First-principles data

Compound & Symmetry & System & Method & Remark & Result \\
\hline
dissociation of SiH3CH3* into CH3* and SiH3* on the Si-terminated NbSi2(10-12) slab precovered by CH3O at 7.8 per nm² & - & 1.53 nm² cell & harmonic transition-state theory on r2SCAN+rVV10//rev-vdW-DF2 & the same calculation in rev-vdW-DF2 missed its lab check on clean surfaces' barriers; the surface itself rearranges; an adsorbed state may be short-lived; the layer rearranges into a higher form than its reference, and a lower one may exist; only an estimate, as no saddle converged & log10 of the forward rate coefficient in s⁻¹ at 200 °C -15.2; log10 of the forward rate coefficient in s⁻¹ at 300 °C -10.9; log10 of the forward rate coefficient in s⁻¹ at 400 °C -7.9 \\
Si(001)-(2×1) with no spectator adsorbates around the reaction site & - & reaction SnCl3* → SnCl2* + Cl* (decomposition of an adsorbed fragment; the group's Cl moves to a surface Si atom that is three or more bonds from its site, and its Sn atom bonds to a surface Si atom that is three or more bonds from its site) at the two atoms of one dimer (Si-SnCl3 and Si-Cl), 2.36 nm² cell & rev-vdW-DF2//r2SCAN+rVV10 & r2SCAN+rVV10 missed its lab check on barriers; a higher saddle may lie on the way; may be too high, as neighbouring dimers tilt alike at a saddle; the saddle covers only a later part of the step; the saddle covers only part of the step; the surface rearranged as it relaxed & activation energy of the reverse reaction -0.02 eV \\
amorphous In-Ga-Zn oxide (In:Ga:Zn = 2:1:3) & - & O atom (bonded to 1 Ga and 2 Zn; 2.83 Å from the defect) at an O vacancy holding two H (charge +2; as one H on metal and a hydroxyl; the missing O was bonded to 1 Ga and 3 Zn; nearest metals Zn at 1.9 Å, Zn at 2.0 Å, Zn at 2.3 Å, Ga at 3.1 Å and Zn at 3.4 Å) & HSE06 on r2SCAN geometries & such values missed their lab check; a learned potential made the glass & ¹⁷O quadrupolar coupling constant C_Q 4.30 MHz \\
α-cristobalite SiO2(101) with 4.9 Q³ silanols/nm² & - & C atom (in C5H12CuNO; bonded to 3 H and N; 2.8 Å above the adsorbate-free surface's top heavy atom) of the adsorbed product of the step O-H* + Cu(dmap)2 → O-Cu(dmap)* + Hdmap (dmap = 1-dimethylamino-2-propoxo), coverage 0.61 per nm² & r2SCAN ΔSCF on r2SCAN+rVV10 geometries & its lab check passed, but had no case like this; the product may have lower forms & C 1s BE (vs. E_vac of the adsorbate-free surface, one-point calibration to experiment) 292.28 eV \\
interfacial Sb in the Mo(110)/Si3N4(0001) coincidence interface (beta polymorph of Si3N4) & - & most stable site, one solute atom per 1.05 nm², matched at 15:2 surface cells, rotated by 19.5°, Si3N4 strained by 3.6% and 1.5% & DFT (r2SCAN) & an idealized interface, with no sites tried inside the Si3N4 & minimum Sb-Mo distance from the solute 2.70 Å; minimum Sb-N distance from the solute 3.04 Å; minimum Sb-Si distance from the solute 3.36 Å; Bader charge on the Sb solute atom -0.30 e; Voronoi polyhedral volume of the Sb solute atom 18.5 Å^3 \\
bare Rh(111) & - & C atom (in CH3; bonded to 3 H, and to 3 Rh of the surface) of the adsorbed product of the step NMe2* → NMe* + CH3* (earlier: NMe2 is adsorbed alone), coverage 1.01 per nm² & PBEsol ΔSCF on r2SCAN+rVV10 geometries & its lab check passed, but had no case like this; the product may have lower forms & binding energy of the C 1s photoemission line (zero at the Fermi level, calibrated using one measured line) 284.16 eV \\
the reaction SiBrI3* → SiI3* + Br* on Si/Ti-terminated C54-TiSi2(131) (axes a < b < c) & - & - & harmonic transition-state theory on optB88-vdW//rev-vdW-DF2 & the same calculation in rev-vdW-DF2 missed its lab check on barriers; it probably has a faster way to split; only an estimate, as no saddle converged; a reactant or product has no intact minimum & log10 of the reverse reaction rate per site in s⁻¹ at unit coverages and 300 °C -0.4 \\
reaction AlH2(hfac)* → AlH2* + hfac* on Al/Cu-terminated θ-CuAl2(101) & - & hfac: hexafluoroacetylacetonate & harmonic transition-state theory on optB88-vdW//rev-vdW-DF2 & the same calculation in rev-vdW-DF2 missed its lab check on barriers; the saddle has no imaginary mode on a rigid slab; the surface itself rearranges; the barrier may be too low, as DFT didn't follow the whole path; DFT didn't follow the whole path & log10 of the forward rate coefficient in s⁻¹ at 200 °C -0.9; log10 of the forward rate coefficient in s⁻¹ at 300 °C 1.6; log10 of the forward rate coefficient in s⁻¹ at 400 °C 3.3; log10 of the reactive uptake coefficient per gas-surface collision at T = 300 °C 0.0 \\
HfO2 & Pca21 & La on Hf's site next to Mg on Hf's site, charge 0, spin 1/2, about C1 symmetry, nucleus: Hf with 7 O at 2.05 to 2.22 Å, 2.17 Å from the atom with the most spin & PBEsol on HSE06 geometries & the electron may be partly the host's own & net spin within the atom's Voronoi cell -0.010 electrons \\
S-substituted two-Si-backed N dangling bond in the interface region of Si3N4 on polar GaN surfaces & - & 2.7 Å into the amorphous Si3N4 from interface 1, the Ga face, (0001), of GaN against Si3N4 & hybrid DFT (HSE06) & one site in one model; not checked against measurements & passivation reaction energy (negative if exothermic) exchanging atoms with orthorhombic S8 and N2 molecules (Fermi level at mid-gap of GaN) 0.30 eV \\
copper & Fm-3m, no. 225 & substitutional Ni-Cl pair (both on Cu sites), 108-site supercell, 4.41 Å apart, on lattice sites 4.37 Å apart, sharing 2 host neighbours & DFT (r2SCAN) & - & Ni magnetic moment 0.00 Bohr magnetons; Cl magnetic moment 0.00 Bohr magnetons \\
interstitial H near the a-La2O3/a-SiO2 interface & - & 4.0 Å into the amorphous La2O3 from interface 1, bonded to 1 O at charge +2, bonded to 2 La at charge -1 & DFT (r2SCAN) & one site in one model; the glass itself may hold the carrier; not converged with the cell's size; its depth differs with its charge; the same calculation in HSE06 missed its lab check & Et − Ev (+2/+1), a-La2O3 0.22 eV \\
Ge(100)-(2×1) surface made up of H–Ge–Ge–SH dimers with all SH groups on one side of the row & - & gain peak (mostly the symmetric C-H stretch of CH3 bonded to N) in the infrared difference spectrum (after less before, reacting groups only, field normal to the surface, 20 cm-1 line width) of the step S-H* + Hf(NMe2)4 → S-Hf(NMe2)3* + HNMe2, 1.3 nm² cell & r2SCAN+rVV10 & the product may have lower forms & harmonic frequency ω 2945 cm⁻¹ \\
alpha-aluminum oxide & - & Li-for-Al substitution (LiAl), charge -1, spin 1/2, about C1 symmetry, nucleus: O with 3 Al at 1.87 to 2.01 Å, with the most spin & hybrid DFT (HSE06) & - & smallest-magnitude principal value of the ¹⁷O hyperfine tensor 69.2 MHz; ¹⁷O A-tensor eigenvalue of intermediate magnitude 69.4 MHz; ¹⁷O A-tensor eigenvalue of largest magnitude -294 MHz; core spin-polarisation contribution to A_iso(¹⁷O) 102 MHz \\
S adsorbed on clean Al(100), coverage 18.9 nm⁻² & - & 1.27 nm² cell & r2SCAN+rVV10 & a rebuilt layer, which a real surface needn't reach; from a provisional projection & ICOHP_avg,before of retained Al–Al back bonds for surface Al that ends up bonded to 3 added S -1.55 eV; final-state average ICOHP of the unbroken back bonds to Al of surface Al atoms having 3 added S neighbors -1.83 eV \\
an isolated pair of neutral Lu and Re atoms & - & lowest electronic state found, head-on collision, by centre-of-mass energy & scalar-relativistic r2SCAN & not checked against measurements & internuclear separation at closest approach for E = 300 eV 0.970 Å; internuclear separation at closest approach for E = 1000 eV 0.751 Å; internuclear separation at closest approach for E = 3000 eV 0.574 Å \\